Calculated properties

* cesium potassium molybdenum fluoride CsKMoF6 [F-43m], +1.6% [111] uniaxial strain: LDA lattice constant a 8.477 Å, density 4.166 g/cm³, mean distance to the nearest neighbour 2.174 Å, shortest distance from F to its first shell of neighbours 1.943 Å, longest distance from F to its first shell of neighbours 1.944 Å, mean transverse strain -0.545 %
* WPbSi2O8 [Pm]: PBE (remark: doubtful) mean electron mass 1.53 electron masses